{"formula": "LiPdIn2", "sg": "Fm-3m", "case": "after r2SCAN structural relaxation", "xc": "DFT-HSE06", "resistivity–mean free path product, constant-λ approximation [×10⁻¹⁶ Ω m²]": 12.3}
{"formula": "gas-phase reaction ZrBr2 → ZrBr + Br", "xc": "a collision-limit estimate on ωB97M(2)//PBE0-D3(BJ)", "remark": "not checked against measurements; a ground state's spin is unsure; spin-orbit coupling is treated only roughly", "log10(k∞,max/s⁻¹) at 200 °C": -35.6, "log10(k∞,max/s⁻¹) at 300 °C": -26.7, "log10(k∞,max/s⁻¹) at 400 °C": -20.4}
{"formula": "Mo(C6H6)2 adsorbed on β-Si3N4(0001) with 6.0 NH2 and 6.0 NH per nm²", "case": "coverage 0.67 per nm², intact", "xc": "rev-vdW-DF2//r2SCAN+rVV10", "remark": "not checked against measurements", "adsorption energy, defined as E(adsorbate/surface) − E(surface) − E(free adsorbate) [eV]": -0.52}
{"formula": "orthorhombic (Pca2_1) Hf0.5Zr0.5O2(001) ferroelectric capacitor with Mo(110) electrodes at zero bias", "case": "single-domain cation-ordered film of 8 cation layers, sharp interfaces, bcc Mo electrodes strained to the film lattice, P relative to cubic fluorite", "xc": "PBEsol on r2SCAN+rVV10 geometries", "remark": "not checked against measurements", "electric field in the film perpendicular to the interfaces (positive in the polarisation direction) [MV/cm]": -1.2}